Simulation summary

1. a-InGaZnO4 obtained at a quenching rate of 3 K ps⁻¹, Zn atom (bonded to 4 O; 2.54 Å from the defect) at an O vacancy (charge +2; the missing O was bonded to 1 In, 1 Ga and 2 Zn; nearest metals Ga at 1.9 Å, In at 2.1 Å, Zn at 2.5 Å, Zn at 2.5 Å and In at 3.7 Å): HSE06 on r²SCAN geometries (remark: such values missed their lab check; a learned potential made the glass) zinc-67 quadrupolar coupling C_Q 42.7 MHz